DFT results

According to PBE0-D3(BJ), the gas-phase reaction InCl2(OEt) → InCl2(OH) + C2H4 (remark: not checked against measurements) has a reaction enthalpy at 298 K of 66.9 kJ/mol and a reaction entropy at 298 K and 1 bar of 157 J/(mol K).